CdI2-type tin diselenide
functional: BLYP
remark: it relaxed far from the starting structure
theoretical least direct gap: 0.97 eV
measured: smallest direct gap = 1.62 eV (CdI2 type (C6), direct transition, optical absorption)